We ran r2SCAN on orthorhombic RbMgAuSe₂ (space group Cmme, #67) and found that its formation energy from the elements is -1.11 eV/atom.
When orthorhombic YSF (space group Pnma, #62) is calculated with PET-OMat-S+D3(BJ) (machine-learned potential), the direction-averaged lattice contribution to the thermal conductivity at 300 K is 6.313 W/m·K and the Tr(κL)/3 at 300 K with zero isotopic mass variance is 6.321 W/m·K.